{"compound": "F2 adsorbed on the clean GaN(10-10) surface", "system": "coverage 1.01 per nm², reacted: split into 2 × F (on Ga), 1 F-F bond opened", "method": "r²SCAN+rVV10", "net Bader charge of the original adsorbate species [e]": -1.48, "adsorption-induced change in vacuum level, ΔE_vac [eV]": 1.19, "absolute Hirshfeld spin moment of the adsorbate [μB]": 0.02}